monoclinic HfO2 (P21/c), interstitial Ag, charge 0, spin 1/2, about C1 symmetry, nucleus: O with 4 Hf at 2.06 to 2.38 Å and 1 Ag at 2.32 Å, 2.32 Å from the atom with the most spin / DD-PBE0 on HSE06 geometries (remark: this charge is never the stable one) / isotropic ¹⁷O hyperfine coupling a -46.8 MHz / axial ¹⁷O hyperfine coupling b (A∥ = a + 2b) -9.38 MHz / quadrupole coupling eQVzz/h of ¹⁷O 1.04 MHz / net spin on the atom (in its Voronoi cell) 0.068 electrons
m-zirconium dioxide, manganese on the zirconium site (Mn_Zr), charge -1, spin 2, about C1 symmetry, nucleus: O with 1 Mn at 1.89 Å and 2 Zr at 2.06 to 2.15 Å, 1.89 Å from the atom with the most spin / PBEsol on HSE06 geometries / isotropic ¹⁷O hyperfine coupling a 0.55 MHz / axial ¹⁷O hyperfine coupling b (A∥ = a + 2b) 1.96 MHz / quadrupole coupling eQVzz/h of ¹⁷O -2.88 MHz / net spin on the atom (in its Voronoi cell) 0.042 electrons
α-aluminum oxide (R3̄c), rhodium on the aluminum site (Rh_Al), charge -1, spin 1/2, about C1 symmetry, nucleus: O with 3 Al at 1.81 to 1.94 Å and 1 Rh at 2.03 Å, 2.03 Å from the atom with the most spin, mean of 2 alike / r²SCAN on HSE06 geometries (remark: in a test radical the isotropic part was over 25% off the all-electron value) / isotropic ¹⁷O hyperfine coupling a -10.2 MHz / axial ¹⁷O hyperfine coupling b (A∥ = a + 2b) -1.81 MHz